1. monoclinic HfO2 (space group P21/c), Ca on Hf's site next to Ti on Hf's site, charge -1, spin 1/2, about C1 symmetry, nucleus: Hf with 7 O at 1.98 to 2.30 Å, 2.18 Å from the atom with the most spin: r²SCAN on HSE06 geometries (remark: this charge is never the stable one; the isotropic part lacks core polarization) ¹⁷⁷Hf Fermi contact hyperfine interaction -18.3 MHz, ¹⁷⁷Hf anisotropic hyperfine parameter b (A∥ = a + 2b) 0.69 MHz